Simulation summary

At the LDA level, α-MoB2 (space group P6/mmm) (at 5 GPa) shows a density of states within about 0.2 eV of the Fermi level of 0.475 states/eV per atom and a mean Fermi velocity of 6.650 10⁵ m/s.
At the PW91+SOC level, PtRu$_{2}$ (space group P$\bar{3}$m1, no. 164) shows a density of states within about 0.2 eV of the Fermi level of 1.022 states/eV per atom and a mean Fermi velocity of 5.066 10⁵ m/s.
At the PBEsol level, RhIrAl2 (space group P4/mmm) (on the lattice of RhNiAl2) shows a density of states within about 0.2 eV of the Fermi level of 0.259 states/eV per atom and a mean Fermi velocity of 4.659 10⁵ m/s.
According to LDA, BePd$_{2}$ (space group I4/mmm, no. 139) has a density of states within about 0.2 eV of the Fermi level of 0.319 states/eV per atom and a mean Fermi velocity of 8.174 10⁵ m/s.
At the PBE level, SbBN$_{2}$ (space group P$\bar{4}$m2, no. 115) (constrained to the AlBN$_{2}$ lattice) shows a density of states within about 0.2 eV of the Fermi level of 0.374 states/eV per atom and a mean Fermi velocity of 3.991 10⁵ m/s.
At the RPBE level, NiAs-type ScTe (space group P63/mmc) shows a density of states within about 0.2 eV of the Fermi level of 0.850 states/eV per atom and a mean Fermi velocity of 2.814 10⁵ m/s.
At the LAK level, AgAuI2 (space group I4/mcm) shows a density of states within about 0.2 eV of the Fermi level of 0.472 states/eV per atom.
According to LDA, CrB-type CaSi (space group Cmcm) (at 4 GPa) has a density of states within about 0.2 eV of the Fermi level of 0.460 states/eV per atom.